Simulation summary

Within r2SCAN, Mg4ZnSn3 (P4/mmm) is found to have a nearest neighbours (Mg–Zn) of 2.86 Å and a nearest neighbours (Mg–Sn) of 3.16 Å.
monoclinic C1 La6 N2 O2 (C2/m) was studied in r2SCAN, where its formation energy equals -1.75 eV/atom.
Within r2SCAN, tetragonal Mo4 Rh1 Ta5 (P4/mmm) is found to have a unscreened plasma energy of free electrons of 4.97 eV, a least unscreened plasma energy over polarisations of 4.08 eV, a lowest plasmon of 15.15 eV, a plasmonic quality −ε1/ε2 at 633 nm of 0.20, a sunlight absorbed by an opaque piece of 35 % and a daylight through a 10 nm film of 20 %.
Within r2SCAN+rVV10, monoclinic C7H9NO (P21/c) is found to have a mean Bader basin volume (C) of 10.3 Å³, a mean Bader basin volume (H) of 5.6 Å³, a mean Bader basin volume (O) of 15.0 Å³ and a mean Bader basin volume (N) of 15.1 Å³.